Computed values

Crystal	Symmetry	Case	Method	Density of states within about 0.4 eV of the Fermi level [states/eV per atom]
Ru₂BiO₆	#162	neutral interstitial Bi, supercell size: 27 atoms	hybrid DFT (HSE06)	0.286
V₂WSi₆	#21	neutral W vacancy, supercell size: 36 atoms	DFT (r2SCAN)	0.385
TiTa₅W₆	#12	neutral O in an interstitial position, supercell size: 24 atoms	hybrid DFT (HSE06)	0.540
Ni2In2Bi	P3m1	neutral Ni-on-Bi antisite, 30-atom cell	MS-PBEl	0.497